DFT results

Crystal; Symmetry; Case; Theory; Remark; Result; lab value
TiIr2Ga; Fm-3m; -; DFT-HSE06; -; lowest Γ-point phonon frequency excluding acoustic modes (imaginary reported as negative) -32.93 cm⁻¹; -
YSO; Cmce; -; DFT-PBEsol; -; E_form -2.7 eV atom⁻¹; -
Zn5Cu4; I4/mmm; -; MACE-MPA-0 (machine-learned potential); -; cell volume per atom 13 Å^3/atom; -
Ge2C; I-4m2; -; DFT-HSE06; doubtful; calculated VBM–CBM gap 0.4 eV; -
MgAs2; I4122; -; SevenNet-0 (machine-learned potential); -; cell volume per atom 25 Å^3/atom; -
V2Sn3S7Se3; P3m1; -; r²SCAN+D3(BJ); -; lowest Γ-point phonon frequency excluding acoustic modes (imaginary reported as negative) -230.8 cm⁻¹; -
Mn2VAl3; P4/mmm; -; DFT-HSE06; doubtful; bulk modulus 99 GPa; -
chalcopyrite copper indium sulfide; I-42d; under biaxial strain of -1.5% in the (001) plane; DFT-r2SCAN; -; "lowest Γ-point phonon frequency excluding acoustic modes (imaginary reported as negative) 71.67 cm⁻¹; Tr(κ_L)/3 at room temperature 9.633 W/m-K; in-plane (⊥ c) lattice thermal conductivity at room temperature 9.309 W/m-K; c-axis lattice thermal conductivity at room temperature 10.28 W/m-K; average lattice thermal conductivity of the isotopically pure crystal at room temperature 9.674 W/m-K"; unstrained CuInS2 (chalcopyrite, I-42d): thermal conductivity = 3.7 W/(m K)